First-principles data

[HSE06 on r²SCAN+rVV10 geometries] AlN in the flat-layer P6_3/mmc-type hexagonal structure (planarity imposed), 8.33% of cation sites occupied by Lu, epitaxially strained to the (0001) plane of the wurtzite phase at -2% biaxial strain, single Al44Lu4N48 SQS (remark: not checked against measurements): energy referenced to the wurtzite film = 566.1 meV per formula unit
[HSE06 on r²SCAN+rVV10 geometries] layered hexagonal (held flat) GaN with Sc on 50% of the cation sites, clamped to the wurtzite phase's (0001) plane at -1% biaxial strain, one quasi-random Ga24Sc24N48 cell (remark: not checked against measurements): energy referenced to the wurtzite film = 239.0 meV per formula unit
[DFT (LDA)] AlN in the flat-layer P6_3/mmc-type hexagonal structure (planarity imposed), 8.33% of cation sites occupied by Gd, epitaxially strained to the (0001) plane of the wurtzite phase at +1% biaxial strain, single Al44Gd4N48 SQS (remark: not checked against measurements): energy referenced to the wurtzite film = 320.2 meV per formula unit
[r²SCAN+rVV10] Al0.75Sc0.25N in the flat-layer P6_3/mmc-type hexagonal structure (planarity imposed), 16.7% of cation sites occupied by La, epitaxially strained to the (0001) plane of the wurtzite phase at +2% biaxial strain, single Al28Sc12La8N48 SQS (remark: not checked against measurements): energy referenced to the wurtzite film = 221.2 meV per formula unit
[DFT-PBEsol] layered hexagonal (held flat) GaN with Lu on 16.7% of the cation sites, clamped to the wurtzite phase's (0001) plane at -3% biaxial strain, one quasi-random Ga40Lu8N48 cell (remark: not checked against measurements): energy referenced to the wurtzite film = 544.9 meV per formula unit
[r²SCAN+rVV10] layered hexagonal (held flat) AlN with Mg on 8.33% of the cation sites and Ti on 8.33% of the cation sites, clamped to the wurtzite phase's (0001) plane at -3% biaxial strain, one quasi-random Al40Mg4Ti4N48 cell (remark: not checked against measurements): energy referenced to the wurtzite film = 567.0 meV per formula unit
[HSE06 on r²SCAN+rVV10 geometries] AlN in the flat-layer P6_3/mmc-type hexagonal structure (planarity imposed), 16.7% of cation sites occupied by La, epitaxially strained to the (0001) plane of the wurtzite phase at +1% biaxial strain, single Al40La8N48 SQS (remark: not checked against measurements): energy referenced to the wurtzite film = 397.9 meV per formula unit
[r²SCAN+rVV10] GaN in the flat-layer P6_3/mmc-type hexagonal structure (planarity imposed), 16.7% of cation sites occupied by Sc, epitaxially strained to the (0001) plane of the wurtzite phase at -3% biaxial strain, single Ga40Sc8N48 SQS (remark: not checked against measurements): energy referenced to the wurtzite film = 604.7 meV per formula unit
[DFT-r2SCAN] layered hexagonal (held flat) AlN with Zn on 8.33% of the cation sites and Si on 8.33% of the cation sites, clamped to the wurtzite phase's (0001) plane at +2% biaxial strain, one quasi-random Al40Zn4Si4N48 cell (remark: not checked against measurements): energy referenced to the wurtzite film = 321.8 meV per formula unit
[r²SCAN+rVV10] layered hexagonal (held flat) GaN with B on 16.7% of the cation sites, clamped to the wurtzite phase's (0001) plane at +2% biaxial strain, one quasi-random Ga40B8N48 cell (remark: not checked against measurements): energy referenced to the wurtzite film = 381.4 meV per formula unit
[DFT-r2SCAN] GaN in the flat-layer P6_3/mmc-type hexagonal structure (planarity imposed), 4.17% of cation sites occupied by B, epitaxially strained to the (0001) plane of the wurtzite phase at -2% biaxial strain, single Ga46B2N48 SQS (remark: not checked against measurements): energy referenced to the wurtzite film = 604.3 meV per formula unit
[DFT-PBEsol] GaN in the flat-layer P6_3/mmc-type hexagonal structure (planarity imposed), 33.3% of cation sites occupied by La, epitaxially strained to the (0001) plane of the wurtzite phase at +1% biaxial strain, single Ga32La16N48 SQS (remark: not checked against measurements): energy referenced to the wurtzite film = 284.4 meV per formula unit
[DFT-r2SCAN] AlN in the flat-layer P6_3/mmc-type hexagonal structure (planarity imposed), 41.7% of cation sites occupied by Sc, epitaxially strained to the (0001) plane of the wurtzite phase at 0% biaxial strain, single Al28Sc20N48 SQS (remark: not checked against measurements): energy referenced to the wurtzite film = 187.8 meV per formula unit
[DFT (LDA)] Al0.67Sc0.33N in the flat-layer P6_3/mmc-type hexagonal structure (planarity imposed), 8.33% of cation sites occupied by Y, epitaxially strained to the (0001) plane of the wurtzite phase at +3% biaxial strain, single Al28Sc16Y4N48 SQS (remark: not checked against measurements): energy referenced to the wurtzite film = 40.2 meV per formula unit
[r²SCAN+rVV10] GaN in the flat-layer P6_3/mmc-type hexagonal structure (planarity imposed), 8.33% of cation sites occupied by La, epitaxially strained to the (0001) plane of the wurtzite phase at -2% biaxial strain, single Ga44La4N48 SQS (remark: not checked against measurements): energy referenced to the wurtzite film = 552.0 meV per formula unit
[DFT-PBEsol] GaN in the flat-layer P6_3/mmc-type hexagonal structure (planarity imposed), 16.7% of cation sites occupied by La, epitaxially strained to the (0001) plane of the wurtzite phase at +3% biaxial strain, single Ga40La8N48 SQS (remark: not checked against measurements): energy referenced to the wurtzite film = 336.0 meV per formula unit
[DFT-PBEsol] AlN in the flat-layer P6_3/mmc-type hexagonal structure (planarity imposed), 16.7% of cation sites occupied by Gd, epitaxially strained to the (0001) plane of the wurtzite phase at +1% biaxial strain, single Al40Gd8N48 SQS (remark: not checked against measurements): energy referenced to the wurtzite film = 325.5 meV per formula unit
[DFT (LDA)] Al0.75Sc0.25N in the flat-layer P6_3/mmc-type hexagonal structure (planarity imposed), 8.33% of cation sites occupied by La, epitaxially strained to the (0001) plane of the wurtzite phase at -1% biaxial strain, single Al32Sc12La4N48 SQS (remark: not checked against measurements): energy referenced to the wurtzite film = 360.0 meV per formula unit